First-principles data

According to CCSD(T)//ωB97X-D3(BJ), the gas-phase dissociative ionization e⁻ + PH2(OtBu) → PH2⁺ + OtBu + 2 e⁻ (remark: not checked against measurements) has a thermochemical threshold energy at 0 K of 13.17 eV.